r²SCAN predicts that 119Sn Mössbauer spectroscopy of Ba₂Zn₃Sn in Fmmm has a tin isomer shift referenced to SnO₂ or CaSnO₃ of 1.91 mm/s, a quadrupole splitting (QS) at the Sn site of 0.55 mm/s, an EFG tensor eigenvalue Vzz for Sn of -6.65 ×10²¹ V/m² and an asymmetry parameter of the electric field gradient at Sn of 0.17.

r²SCAN predicts that MnCo₂Al₃ in P4/mmm has an interband imaginary permittivity ε″ at 0.5 eV of 41, an interband imaginary permittivity ε″ at 0.75 eV of 34, an interband imaginary permittivity ε″ at 1 eV of 27, an interband imaginary permittivity ε″ at 1.25 eV of 25, an interband imaginary permittivity ε″ at 1.5 eV of 22 and an interband imaginary permittivity ε″ at 2 eV of 16.

r²SCAN gives CeSi₅ in Immm a ΔHf of -0.18 eV/atom.

r²SCAN+rVV10 gives AgBiNpS4 in Imma an EFG tensor eigenvalue Vzz for Ag of -0.39 ×10²¹ V/m², an asymmetry parameter of the electric field gradient at Ag of 0.60, an EFG tensor eigenvalue Vzz for Bi of -7.18 ×10²¹ V/m², an asymmetry parameter of the electric field gradient at Bi of 0.86, a size of the Bi NMR quadrupolar coupling CQ of 73.2 MHz and a highest Bi NQR frequency of 11.4 MHz.

r²SCAN gives BaHf(AsO₄)₂ in P3̄ an elastic modulus c11 of 70.6 GPa, an elastic modulus c12 of 0.1 GPa, an elastic modulus c13 of 29.7 GPa, an elastic modulus c33 of 68.5 GPa, an elastic modulus c44 of 35.7 GPa and an elastic modulus c14 of 6.0 GPa.

r²SCAN gives Ca6YS8 in Fm-3m an atomic volume of 24.5 Å^3/atom.

r²SCAN+rVV10 gives NiGaTe in R3̄m an EFG tensor eigenvalue Vzz for Ga of -0.23 ×10²¹ V/m², an asymmetry parameter of the electric field gradient at Ga of 0.00, a size of the Ga NMR quadrupolar coupling CQ of 0.960 MHz, a highest Ga NQR frequency of 0.480 MHz, an EFG tensor eigenvalue Vzz for Te of 6.52 ×10²¹ V/m² and an asymmetry parameter of the electric field gradient at Te of 0.00.

r²SCAN predicts that Zr₂RhZn in P4/mmm has a ⟨q_Bader⟩(Zr) of 1.40 e, a ⟨q_Bader⟩(Rh) of -1.85 e and a ⟨q_Bader⟩(Zn) of -0.95 e.

r²SCAN gives Bi₅Rh₂O₁₂ in C2/m an elastic modulus c46 of -0.3 GPa.

r²SCAN+rVV10 predicts that C8H19NO8 in P-1 has a hole effective mass at 6 degrees from the crystallographic a direction of 34 m_0 and an effective hole mass along a direction 11 degrees from the crystallographic b axis of 46 m_0.

r²SCAN predicts that VMnB₃ in Cmcm has an atomic volume of 8.0 Å^3/atom.

r²SCAN+U predicts that ZrV₂F₈ in C2/m has an elastic modulus c11 of 123 GPa, an elastic modulus c12 of 30.6 GPa, an elastic modulus c13 of 33.2 GPa, an elastic modulus c22 of 206 GPa, an elastic modulus c23 of 38.0 GPa and an elastic modulus c33 of 146 GPa.

HSE06 gives Ca₂Mn₂O₅ in Ima2 a theoretical single-spin-channel band gap of 4.21 eV.

r²SCAN+U predicts that TlNiAu2O6 in C2/c has a ⟨q_Bader⟩(Tl) of 1.61 e, a ⟨q_Bader⟩(Ni) of 1.46 e, a ⟨q_Bader⟩(Au) of 1.25 e and a ⟨q_Bader⟩(O) of -0.93 e.

r²SCAN gives α-Si3N4 in P31c an electron effective mass of 0.84 m_0. When Si3N4 (amorphous) is measured, the electron mass is 0.5 m_e (film, approximate value).

r²SCAN predicts that Ra₂GeF₈ in C2/m has a ΔHf of -3.53 eV/atom.